reaction Mo((CH3)3CN)2(N(CH3)2)2* → Mo((CH3)3CN)2(N(CH3)2)* + N(CH3)2* on Mo(110) precovered with 9.1 NH per nm², supercell area of 1.75 nm²
functional: optB88-vdW//rev-vdW-DF2
remark: the same calculation in rev-vdW-DF2 missed its lab check on clean surfaces' barriers; it may split as it lands; the layer rearranges into a higher form than its reference, and a lower one may exist
activation barrier from the adsorbed reactant: 1.01 eV

reaction Ir(Cp)* → Ir(cyclo[CCHCHCHCH])* + H* on Al/Ir-terminated IrAl(110)
functional: RPBE//rev-vdW-DF2
activation barrier from the adsorbed reactant: 1.35 eV

dissociation of adsorbed Ni(CO)₃ into adsorbed Ni(CO)₂ and CO on Ni/Si-terminated NiSi(010) (lattice parameters b < a < c)
functional: RPBE//rev-vdW-DF2
activation barrier from the adsorbed reactant: 0.11 eV

CCHCHCHCO(a) → CHCHCHC(a) + CO(a) on the rhodium (111) surface
functional: optB88-vdW//rev-vdW-DF2
remark: the same calculation in rev-vdW-DF2 missed its lab check
activation barrier from the adsorbed reactant: 0.71 eV

reaction Al(C2H5)2(Cp)* → Al(C2H5)(Cp)* + C2H5* on Al-terminated θ-CuAl2(001)
functional: optB88-vdW//rev-vdW-DF2
remark: the same calculation in rev-vdW-DF2 missed its lab check
activation barrier from the adsorbed reactant: 0.17 eV
energy of the transition state relative to the gas-phase reactant: -0.98 eV

CHC(C)O(a) → CCO(a) + CH(a) on the iridium (211) surface
functional: RPBE//rev-vdW-DF2
activation barrier from the adsorbed reactant: 0.91 eV

the reaction CHCHCHC* → CHCHC* + CH* on Si-terminated HfSi(210) (axes b < c < a)
functional: rev-vdW-DF2
remark: this method missed its lab check
activation barrier from the adsorbed reactant: 1.31 eV

the reaction AlH(CH3)I* → AlHI* + CH3* on Al/Sc-terminated Al3Sc(111)
functional: RPBE//rev-vdW-DF2
activation barrier from the adsorbed reactant: 0.95 eV
energy of the transition state relative to the gas-phase reactant: -0.17 eV